Calculated properties

1. NbY2LaO7 (space group Cmcm, #63): DFT (PBE) (remark: doubtful: it includes the strain energy of another functional's geometry) enthalpy of mixing ΔH_mix from the Cmcm end members La3NbO7 and Y3NbO7 -30.10 meV atom⁻¹
2. Nb2Y5LaO14 (space group C2/m, #12): MACE-MPA-0 (machine-learned potential) (remark: doubtful: the cell and its end members may not have kept one structure) enthalpy of mixing ΔH_mix from the Cmcm end members La3NbO7 and Y3NbO7 -15.29 meV atom⁻¹